First-principles data

aminated m-HfO2(001) with 3.8 bridging NH2/nm² and 3.8 bridging OH/nm², Hf atom (in Cl3Hf; bonded to 3 Cl, and to N and 2 O of the surface) of the adsorbed product of the step N-H* + HfCl4 → N-HfCl3* + HCl, adsorbed at an areal density of 0.95/nm² / HSE06 ΔSCF on r²SCAN+rVV10 geometries (remark: not checked against measurements; the surface is metastable, as it has a lower form; the product may have lower forms; less sure for a transition metal in a compound) / Hf 4f7/2 chemical shift referenced to the hafnium atom bonded to 4 Cl in the free HfCl4 molecule: -3.32 eV
α-cristobalite SiO2(101) surface with 4.9 single silanol groups per nm², Hf atom (in C3H10HfNO2; bonded to 2 O and N, and to 2 O of the surface) of the adsorbed product of the step O-Hf(NEtMe)2(OH)* + H2O → O-Hf(NEtMe)(OH)2* + HNEtMe (earlier: Hf(NEtMe)4 binds at O-H and loses NEtMe as HNEtMe, then H2O replaces the grafted group's NEtMe with OH, releasing HNEtMe), adsorbed at an areal density of 0.61/nm² / PBEsol ΔSCF on r²SCAN+rVV10 geometries (remark: not checked against measurements; the product may have lower forms; less sure for a transition metal in a compound) / Hf 4f7/2 XPS chemical shift vs. Hf bonded to 4 N in TEMAHf vapor: 1.98 eV